{"formula": "monoclinic Ag6F5", "sg": "C2/m", "xc": "r²SCAN", "C11 [GPa]": 123, "C12 [GPa]": 73.3, "C13 [GPa]": 71.5, "C22 [GPa]": 106, "C23 [GPa]": 64.8, "C33 [GPa]": 89.2}